DFT results

trigonal Ti3O(10-10)/rhombohedral ZnPdF6(01-12) junction
functional: r2SCAN+rVV10
minimum distance across the interface d_min: 1.75 Å
interfacial dipole energy: -4.57 eV

orthorhombic Ag3Sn(100)/columbite CaNb2O6(100) junction
functional: r2SCAN+rVV10
minimum distance across the interface d_min: 2.36 Å
interfacial dipole energy: 3.22 eV

L12 NbRh3(111)/tetragonal SrCu2O2(100) junction
functional: r2SCAN+rVV10
minimum distance across the interface d_min: 1.97 Å
interfacial dipole energy: 1.66 eV

cubic TaIr3(100)/rock-salt MgO(100) junction
functional: r2SCAN+rVV10
minimum distance across the interface d_min: 2.27 Å
interfacial dipole energy: 2.68 eV

orthorhombic W2C(101)/trigonal HfS2(0001) junction
functional: r2SCAN+rVV10
minimum distance across the interface d_min: 2.39 Å
interfacial dipole energy: -1.08 eV

cubic TiC(100)/orthorhombic AlGaN2(010) [wurtzite (10-10)] junction
functional: r2SCAN+rVV10
minimum distance across the interface d_min: 1.57 Å
interfacial dipole energy: 0.17 eV

NiAs-type RhTe(10-10)/cubic SrTiO3(110) junction
functional: r2SCAN+rVV10
minimum distance across the interface d_min: 3.20 Å
interfacial dipole energy: -0.61 eV

bcc V(110)/rhombohedral Ca2Pt3O8(0001) junction
functional: r2SCAN+rVV10
minimum distance across the interface d_min: 1.75 Å
interfacial dipole energy: 1.35 eV